{"formula": "inverse perovskite Sc3AlC", "xc": "DFT-HSE06", "formation enthalpy [eV/atom]": -0.75}
{"formula": "rhombohedral Au1 Cu1 F6", "sg": "R-3", "xc": "LAK", "remark": "doubtful: it includes the strain energy of another functional's geometry", "formation enthalpy [eV/atom]": -1.47}
{"formula": "orthorhombic F1 H1 La2 Se1 Te1", "sg": "Imm2", "xc": "DFT-r2SCAN", "formation enthalpy [eV/atom]": -2.40}
{"formula": "tetragonal Ge2 La1 Rh1 Zn1", "sg": "I-4m2", "xc": "AM05", "formation enthalpy [eV/atom]": -0.70}
{"formula": "rhombohedral F3 Na3 O3 Te1", "sg": "R3", "xc": "DFT-PBEsol", "formation enthalpy [eV/atom]": -1.95}
{"formula": "trigonal As1 Cd1 F6 Rb1", "sg": "P312", "xc": "TM", "remark": "doubtful: it includes the strain energy of another functional's geometry", "formation enthalpy [eV/atom]": -2.29}
{"formula": "Ir2InGe", "sg": "P4/mmm", "xc": "AM05", "formation enthalpy [eV/atom]": -0.14}
{"formula": "Sr2LuSbO6", "sg": "C2/m", "xc": "WC", "remark": "doubtful: it includes the strain energy of another functional's geometry", "formation enthalpy [eV/atom]": -2.76}
{"formula": "tetragonal Fe5 S4", "sg": "I4/m", "xc": "DFT (LDA)", "remark": "doubtful: it includes the strain energy of another functional's geometry", "formation enthalpy [eV/atom]": -0.37}
{"formula": "monoclinic F1 Ga1 Se1", "sg": "P2_1/m", "xc": "r2SCAN+D3(BJ)", "formation enthalpy [eV/atom]": -1.51}
{"formula": "monoclinic Ag1 Ca2 In1 S4", "sg": "Cm", "xc": "DFT-PBEsol", "formation enthalpy [eV/atom]": -1.18}
{"formula": "tetragonal Au1 In3 Ta4", "sg": "P4/mmm", "xc": "vdW-DF2", "formation enthalpy [eV/atom]": 0.34}
{"formula": "tetragonal As4 Pd4 Zr3", "sg": "I-42m", "xc": "DFT (LDA)", "formation enthalpy [eV/atom]": -0.73}
{"formula": "AgPt2Zn2Ga2", "sg": "R-3m", "xc": "TM", "remark": "doubtful: it includes the strain energy of another functional's geometry", "formation enthalpy [eV/atom]": -0.39}
{"formula": "tetragonal Pt1 V4 Zn1", "sg": "P4/mmm", "xc": "DFT (LDA)", "remark": "doubtful: it includes the strain energy of another functional's geometry", "formation enthalpy [eV/atom]": -0.13}
{"formula": "Ca3MgSc2Ag6", "sg": "I4mm", "xc": "GAM", "formation enthalpy [eV/atom]": -0.08}
{"formula": "trigonal Si2 Te3", "sg": "P-31m", "expt.": "Si2 Te3 (P-31c): formation enthalpy = -18.3 kcal/mol (mass spectrometry of vapour)", "xc": "DFT (LDA)", "formation enthalpy [eV/atom]": 0.01}
{"formula": "cubic N2 Sn1", "sg": "Pa-3", "xc": "PET-OMAD-S (machine-learned potential)", "formation enthalpy [eV/atom]": 0.22}
{"formula": "monoclinic As1 Ca1 N1", "sg": "P2_1/m", "xc": "SCAN+rVV10", "formation enthalpy [eV/atom]": -0.85}
{"formula": "triclinic Al4 H4 S3 Se1", "sg": "P1", "xc": "r2SCAN+D3(BJ)", "formation enthalpy [eV/atom]": -0.66}
{"formula": "tetragonal Ag1 O4 Sc1 Sn1", "sg": "I-4", "xc": "SCAN", "remark": "doubtful: it includes the strain energy of another functional's geometry", "formation enthalpy [eV/atom]": -1.90}
{"formula": "hexagonal Cu1 Hf1 Zn4", "sg": "P6/mmm", "xc": "DFT (LDA)", "remark": "doubtful: it includes the strain energy of another functional's geometry", "formation enthalpy [eV/atom]": -0.14}
{"formula": "Sn3Si2Ge", "sg": "Imm2", "xc": "PET-OMat-S+D3(BJ) (machine-learned potential)", "formation enthalpy [eV/atom]": 0.09}
{"formula": "hexagonal Al1 Ti2", "sg": "P6_3/mmc", "xc": "DFT-HSE06", "formation enthalpy [eV/atom]": -0.35}